Simulation summary

| crystal | symmetry | system | functional | result |
|---|---|---|---|---|
| AgCuIn₂Se₄ | I4̄, #82 | (101) face, terminated by Se over In and, on the other side, terminated by Cu over Se and Ag | r2SCAN+rVV10 | mean surface energy 0.50 J/m²; mean tensile surface stress averaged over directions 0.2 N/m |
| h-BN | P6₃/mmc, #194 | Mg substitutional on B next to a C substitutional on N (MgB–CN) | r2SCAN | transition level above valence band (+1/0) 0.39 eV |